ordered In₀.₅Ga₀.₅As₀.₅P₀.₅ (space group R3m, #160)
functional: r2SCAN with spin–orbit coupling
remark: The undoped crystal's own electrons and holes change the coefficient by 10 μV/K or more up to 10¹⁸ per cm³ at 600 K and up to 10¹⁹ at 900 K, and the second set's often at heavier doping and lower temperature too. Those values, of which some even have their sign reversed, hang on the gap, and on giving electrons and holes the same relaxation time. r2SCAN usually makes a gap too narrow. HSE06 gives these bands a gap of 0.61 eV
intrinsic electrical conductivity divided by the relaxation time at room temperature: 0.0037 ×10¹⁸ per Ω m s
intrinsic electrical conductivity divided by the relaxation time at 600 K: 0.15 ×10¹⁸ per Ω m s
intrinsic electrical conductivity divided by the relaxation time at 900 K: 0.65 ×10¹⁸ per Ω m s

La4O4Se3 (space group Amm2)
functional: r2SCAN with spin–orbit coupling
intrinsic electrical conductivity divided by the relaxation time at 900 K: 0.00035 ×10¹⁸ per Ω m s

tin iridium sulfide SnIrS (space group P2₁/c, #14)
functional: r2SCAN with spin–orbit coupling
remark: The undoped crystal's own electrons and holes change the coefficient by 10 μV/K or more up to 10¹⁹ per cm³ at 600 K and up to 10¹⁹ at 900 K, and the second set's often at heavier doping and lower temperature too. Those values hang on the gap, and on giving electrons and holes the same relaxation time. r2SCAN usually makes a gap too narrow. HSE06 gives these bands a gap of 0.70 eV
intrinsic electrical conductivity divided by the relaxation time at room temperature: 0.0035 ×10¹⁸ per Ω m s
intrinsic electrical conductivity divided by the relaxation time at 600 K: 0.23 ×10¹⁸ per Ω m s
intrinsic electrical conductivity divided by the relaxation time at 900 K: 1.2 ×10¹⁸ per Ω m s

molybdenum(IV) telluride (space group P6̄m2, #187)
functional: HSE06 with spin–orbit coupling
relaxation-time-normalized electrical conductivity of the undoped crystal parallel to the a axis at 600 K: 7.7e-05 ×10¹⁸ per Ω m s
relaxation-time-normalized electrical conductivity of the undoped crystal parallel to the a axis at 900 K: 0.0077 ×10¹⁸ per Ω m s
relaxation-time-normalized electrical conductivity of the undoped crystal parallel to the c axis at 600 K: 2.3e-05 ×10¹⁸ per Ω m s
relaxation-time-normalized electrical conductivity of the undoped crystal parallel to the c axis at 900 K: 0.0027 ×10¹⁸ per Ω m s

Sb₂SeS₂ (space group C2/m, #12)
functional: HSE06 with spin–orbit coupling
intrinsic electrical conductivity divided by the relaxation time at 900 K: 0.0021 ×10¹⁸ per Ω m s

Ag2GeTeO6 (space group R3)
functional: r2SCAN with spin–orbit coupling
remark: The undoped crystal's own electrons and holes change the coefficient by 10 μV/K or more up to 10¹⁸ per cm³ at 600 K and up to 10¹⁹ at 900 K, and the second set's often at heavier doping and lower temperature too. Those values, of which some even have their sign reversed, hang on the gap, and on giving electrons and holes the same relaxation time. r2SCAN usually makes a gap too narrow. HSE06 gives these bands a gap of 1.97 eV
relaxation-time-normalized electrical conductivity of the undoped crystal parallel to the a axis at 600 K: 0.0058 ×10¹⁸ per Ω m s
relaxation-time-normalized electrical conductivity of the undoped crystal parallel to the a axis at 900 K: 0.13 ×10¹⁸ per Ω m s
relaxation-time-normalized electrical conductivity of the undoped crystal parallel to the c axis at 600 K: 0.0061 ×10¹⁸ per Ω m s
relaxation-time-normalized electrical conductivity of the undoped crystal parallel to the c axis at 900 K: 0.14 ×10¹⁸ per Ω m s

ordered CdTe₀.₅S₀.₅ (space group I4̄2d, #122)
functional: r2SCAN with spin–orbit coupling
intrinsic electrical conductivity divided by the relaxation time at 600 K: 7.1e-05 ×10¹⁸ per Ω m s
intrinsic electrical conductivity divided by the relaxation time at 900 K: 0.0052 ×10¹⁸ per Ω m s

ordered Ag₂Te₀.₇₅Se₀.₂₅ (space group P1, #1)
functional: HSE06 with spin–orbit coupling
undoped electrical conductivity over relaxation time along the best-conducting direction at room temperature: 5.4e-05 ×10¹⁸ per Ω m s
undoped electrical conductivity over relaxation time along the best-conducting direction at 600 K: 0.032 ×10¹⁸ per Ω m s
undoped electrical conductivity over relaxation time along the best-conducting direction at 900 K: 0.33 ×10¹⁸ per Ω m s
σ_2/τ (undoped, 300 K): 3.3e-05 ×10¹⁸ per Ω m s
σ_2/τ (undoped, 600 K): 0.022 ×10¹⁸ per Ω m s
σ_2/τ (undoped, 900 K): 0.24 ×10¹⁸ per Ω m s

barium silver scandium sulfide BaAgScS₃ (space group P2₁/m, #11)
functional: HSE06 with spin–orbit coupling
undoped electrical conductivity over relaxation time along the best-conducting direction at 900 K: 0.00035 ×10¹⁸ per Ω m s
σ_2/τ (undoped, 900 K): 0.00019 ×10¹⁸ per Ω m s
smallest principal value of intrinsic σ/τ at 900 K: 3.4e-05 ×10¹⁸ per Ω m s

lanthanum ruthenium germanide La₂Ru₃Ge₅ (space group Ibam, #72)
functional: r2SCAN with spin–orbit coupling
remark: The undoped crystal's own electrons and holes change the coefficient by 10 μV/K or more up to 10²¹ per cm³ at 300 K, up to 10²¹ at 600 K and up to 10²¹ at 900 K, and the second set's often at heavier doping and lower temperature too. Those values hang on the overlap, and on giving electrons and holes the same relaxation time. HSE06 gives these bands no gap
relaxation-time-normalized electrical conductivity of the undoped crystal parallel to the c axis at room temperature: 67 ×10¹⁸ per Ω m s
relaxation-time-normalized electrical conductivity of the undoped crystal parallel to the c axis at 600 K: 77 ×10¹⁸ per Ω m s
relaxation-time-normalized electrical conductivity of the undoped crystal parallel to the c axis at 900 K: 83 ×10¹⁸ per Ω m s

Sr6GaN5 (space group P63/mcm)
functional: r2SCAN with spin–orbit coupling
remark: The undoped crystal's own electrons and holes change the coefficient by 10 μV/K or more up to 10¹⁹ per cm³ at 600 K and up to 10²⁰ at 900 K, and the second set's often at heavier doping and lower temperature too. Those values, of which some even have their sign reversed, hang on the gap, and on giving electrons and holes the same relaxation time. r2SCAN usually makes a gap too narrow. HSE06 gives these bands a gap of 1.17 eV
relaxation-time-normalized electrical conductivity of the undoped crystal parallel to the a axis at room temperature: 7.4e-05 ×10¹⁸ per Ω m s
relaxation-time-normalized electrical conductivity of the undoped crystal parallel to the a axis at 600 K: 0.037 ×10¹⁸ per Ω m s
relaxation-time-normalized electrical conductivity of the undoped crystal parallel to the a axis at 900 K: 0.39 ×10¹⁸ per Ω m s
relaxation-time-normalized electrical conductivity of the undoped crystal parallel to the c axis at room temperature: 8e-05 ×10¹⁸ per Ω m s
relaxation-time-normalized electrical conductivity of the undoped crystal parallel to the c axis at 600 K: 0.041 ×10¹⁸ per Ω m s
relaxation-time-normalized electrical conductivity of the undoped crystal parallel to the c axis at 900 K: 0.46 ×10¹⁸ per Ω m s

yttrium platinum boride YPt₂B (space group P6₂22, #180)
functional: r2SCAN with spin–orbit coupling
remark: The undoped crystal's own electrons and holes change the coefficient by 10 μV/K or more up to 10²¹ per cm³ at 300 K, up to 10²¹ at 600 K and up to 10²¹ at 900 K, and the second set's often at heavier doping and lower temperature too. Those values, of which some even have their sign reversed, hang on the overlap, and on giving electrons and holes the same relaxation time. r2SCAN can close a real gap. HSE06 gives these bands no gap
intrinsic electrical conductivity divided by the relaxation time at room temperature: 38 ×10¹⁸ per Ω m s
intrinsic electrical conductivity divided by the relaxation time at 600 K: 43 ×10¹⁸ per Ω m s
intrinsic electrical conductivity divided by the relaxation time at 900 K: 50 ×10¹⁸ per Ω m s

Rb₂TeSe₂ (space group Cmc2₁, #36)
functional: r2SCAN with spin–orbit coupling
remark: The undoped crystal's own electrons and holes change the coefficient by 10 μV/K or more up to 10¹⁹ per cm³ at 900 K, and the second set's often at heavier doping and lower temperature too. Those values hang on the gap, and on giving electrons and holes the same relaxation time. r2SCAN usually makes a gap too narrow. HSE06 gives these bands a gap of 1.41 eV
relaxation-time-normalized electrical conductivity of the undoped crystal parallel to the a axis at 600 K: 0.0014 ×10¹⁸ per Ω m s
relaxation-time-normalized electrical conductivity of the undoped crystal parallel to the a axis at 900 K: 0.056 ×10¹⁸ per Ω m s
ratio of b-axis electrical conductivity to relaxation time at 600 K without doping: 0.00013 ×10¹⁸ per Ω m s
ratio of b-axis electrical conductivity to relaxation time at 900 K without doping: 0.0043 ×10¹⁸ per Ω m s
relaxation-time-normalized electrical conductivity of the undoped crystal parallel to the c axis at 600 K: 0.00090 ×10¹⁸ per Ω m s
relaxation-time-normalized electrical conductivity of the undoped crystal parallel to the c axis at 900 K: 0.038 ×10¹⁸ per Ω m s

Ag₂InBSe₄ (space group I4̄, #82)
functional: r2SCAN with spin–orbit coupling
remark: The undoped crystal's own electrons and holes change the coefficient by 10 μV/K or more up to 10¹⁸ per cm³ at 900 K, and the second set's often at heavier doping and lower temperature too. Those values hang on the gap, and on giving electrons and holes the same relaxation time. r2SCAN usually makes a gap too narrow. HSE06 gives these bands a gap of 1.51 eV
intrinsic electrical conductivity divided by the relaxation time at 600 K: 0.00086 ×10¹⁸ per Ω m s
intrinsic electrical conductivity divided by the relaxation time at 900 K: 0.033 ×10¹⁸ per Ω m s

LaOS (space group Cmce, #64)
functional: r2SCAN with spin–orbit coupling
intrinsic electrical conductivity divided by the relaxation time at 900 K: 0.00028 ×10¹⁸ per Ω m s

TmMgSn (space group I4/mmm)
functional: r2SCAN with spin–orbit coupling
remark: The undoped crystal's own electrons and holes change the coefficient by 10 μV/K or more up to 10²⁰ per cm³ at 300 K, up to 10²¹ at 600 K and up to 10²¹ at 900 K, and the second set's often at heavier doping and lower temperature too. Those values hang on the overlap, and on giving electrons and holes the same relaxation time. r2SCAN can close a real gap. In the DFT code and without spin-orbit coupling, HSE06 gives these bands no gap
intrinsic electrical conductivity divided by the relaxation time at room temperature: 190 ×10¹⁸ per Ω m s
intrinsic electrical conductivity divided by the relaxation time at 600 K: 190 ×10¹⁸ per Ω m s
intrinsic electrical conductivity divided by the relaxation time at 900 K: 200 ×10¹⁸ per Ω m s